According to vdW-DF3-opt2, a (110) slab of Au5Ba4Sr (No. 123) (film 11.0 angstroms in thickness) has a density of states within about 0.2 eV of the Fermi energy of 0.916 states/eV per atom.
According to DFT (PBEsol), Pd3Ti (No. 139) has a density of states within about 0.2 eV of the Fermi energy of 0.541 states/eV per atom and an avg. Fermi velocity vF of 3.458 10⁵ m/s.
At the hybrid DFT (HSE06) level, a (100) slab of Ti5WZn2 (No. 139) (film 4.5 angstroms in thickness) shows a density of states within about 0.2 eV of the Fermi energy of 1.045 states/eV per atom.
According to hybrid DFT (HSE06), a (001) slab of Nb2Ti5 (No. 15) (film 13.4 angstroms in thickness) has a density of states within about 0.2 eV of the Fermi energy of 0.854 states/eV per atom.
At the DFT (PBEsol) level, a (10-10) slab of CrGe (No. 191) (film 10.0 angstroms in thickness) shows a density of states within about 0.2 eV of the Fermi energy of 0.740 states/eV per atom.
According to DFT-LDA, a (001) slab of BiO4Ru (No. 14) (film 11.0 angstroms in thickness) has a density of states within about 0.2 eV of the Fermi energy of 0.508 states/eV per atom.
At the N12 level, a (001) slab of CoCrP2 (No. 11) (film 11.6 angstroms in thickness) shows a density of states within about 0.2 eV of the Fermi energy of 0.864 states/eV per atom.
At the HISS level, AgGeSc (No. 187) shows a density of states within about 0.2 eV of the Fermi energy of 0.130 states/eV per atom.
According to optB86b-vdW, a (001) slab of PuSb (No. 225) (film 9.2 angstroms in thickness) has a density of states within about 0.2 eV of the Fermi energy of 4.714 states/eV per atom, a near-EF spin polarization of 97.70 % and a maximum spin magnetic moment on a single atom of 5.091 Bohr magnetons.
At the hybrid DFT (HSE06) level, a (10-10) slab of CGaTi2 MAX phase (No. 194) (film 7.9 angstroms in thickness) (remark: doubtful) shows a density of states within about 0.2 eV of the Fermi energy of 0.436 states/eV per atom.
At the DFT (r2SCAN) level, a (10-10) thin film of Al3PdSi2Y3 (approximately 12 Å thick, indexed in the ordered unit cell, with La on the outermost Y sites) shows a density of states within about 0.2 eV of the Fermi energy of 0.250 states/eV per atom.
According to HSE12s+SOC, a (110) slab of AuCa2Sr (No. 99) (film 10.6 angstroms in thickness) has a density of states within about 0.2 eV of the Fermi energy of 0.759 states/eV per atom.
At the hybrid DFT (HSE06) level, the (001) surface of PtAg8 (I4/mmm) (8.0 Å film) (remark: doubtful) shows a density of states within about 0.2 eV of the Fermi energy of 0.258 states/eV per atom.
At the r²SCAN+SOC level, AlLa3Zn2 (No. 123) shows a density of states within about 0.2 eV of the Fermi energy of 1.004 states/eV per atom.
According to DFT-LDA, a (10-10) slab of Al5CuY3 (No. 189) (film 12.0 angstroms in thickness) (remark: doubtful) has a density of states within about 0.2 eV of the Fermi energy of 0.508 states/eV per atom.
According to HISS, a (110) slab of CuMg3Sr (No. 11) (film 8.1 angstroms in thickness) has a density of states within about 0.2 eV of the Fermi energy of 0.512 states/eV per atom.